{"compound": "NaPbIrI6", "space_group": "P312", "method": "DFT-r2SCAN", "formation energy per atom [eV per atom]": -0.6}
{"compound": "α-NaFeO2-type HfSrN2", "method": "r2SCAN+rVV10", "formation energy per atom [eV per atom]": -1.7}
{"compound": "Mg2Zn2Ta2O9", "space_group": "P-3c1", "method": "DFT-HSE06", "formation energy per atom [eV per atom]": -2.6}
{"compound": "IrTa2O6", "space_group": "P42/mnm", "method": "DFT-r2SCAN", "formation energy per atom [eV per atom]": -2.3}
{"compound": "ordered ZrSe1.75S0.25", "space_group": "No. 156", "method": "r2SCAN+rVV10", "formation energy per atom [eV per atom]": -1.6}
{"compound": "Ba4MgC4N8F2", "space_group": "No. 14", "method": "DFT-r2SCAN", "formation energy per atom [eV per atom]": -1.4}
{"compound": "Ni4CuCa3Sr3O15", "space_group": "No. 1", "method": "DFT-r2SCAN", "formation energy per atom [eV per atom]": -2.0}
{"compound": "MgLi5NaTe4", "space_group": "No. 11", "method": "optB86b-vdW", "formation energy per atom [eV per atom]": -1.0}